Crystal & System & Theory & Remark & Passivation reaction energy (negative if exothermic) exchanging atoms with Cl2 molecules (Fermi level at mid-gap of In0.5Ga0.5As) [eV] & Passivation reaction energy (negative if exothermic) from HCl, releasing 1/2 H2 (Fermi level at mid-gap of In0.5Ga0.5As) [eV] \\
\hline
O vacancy with added Cl near the Al$_2$O$_3$/As-terminated In$_{0.5}$Ga$_{0.5}$As(001) interface & 1.0 Å into the amorphous Al2O3 from interface 1, the upper As-terminated (001) face of In0.5Ga0.5As against Al2O3 & HISS & one site in one model; includes a wider rearrangement of the stack; not checked against measurements & -1.05 & -0.03 \\